{"compound": "InAl7As7Sb", "space_group": "Cm", "system": "P substituting for As (site 1 of 7), 1 in 21", "method": "DFT (LDA)", "remark": "doubtful: it includes the strain energy of another functional's geometry", "energy of substitution [eV]": -0.2}
{"compound": "CaTlTeI", "system": "point defect Br_I in a sheet, sublattice concentration 1/9", "method": "DFT-HSE06", "energy of substitution [eV]": -0.6}
{"compound": "magnesium cadmium mercury sulfide MgCd₃Hg₂S₆", "space_group": "Cm", "system": "point defect Ga_Hg (site 1 of 2), sublattice concentration 1/6", "method": "DFT-PBEsol", "energy of substitution [eV]": -0.5}
{"compound": "yttrium scandium aluminum nitride Y₂Sc₅AlN₈", "space_group": "C2/m", "system": "point defect O_N (next to 4 Sc and 2 Y), sublattice concentration 1/16", "method": "SCAN+rVV10", "remark": "doubtful: it includes the strain energy of another functional's geometry", "energy of substitution [eV]": -3.2}
{"compound": "Mg₂Zn₆S₇Se", "space_group": "Cm", "system": "point defect Cu_Zn (site 1 of 6), sublattice concentration 1/12", "method": "DFT-PBEsol", "energy of substitution [eV]": 1.7}
{"compound": "Y₈ZnAs₃Te₄", "space_group": "R3̄m", "system": "point defect Si_As, sublattice concentration 1/6", "method": "DFT (LDA)", "remark": "doubtful: it includes the strain energy of another functional's geometry", "energy of substitution [eV]": 1.7}
{"compound": "Nb₆WIr intermetallic", "space_group": "Amm2", "system": "point defect Sn_Nb (site 1 of 4), sublattice concentration 1/24", "method": "vdW-DF-cx", "remark": "doubtful: it includes the strain energy of another functional's geometry", "energy of substitution [eV]": 0.7}
{"compound": "3R-InSe", "system": "point defect Be_In (site 1 of 2), sublattice concentration 1/14", "method": "HSE06+D3(BJ)", "remark": "doubtful: it includes the strain energy of another functional's geometry", "energy of substitution [eV]": 0.8}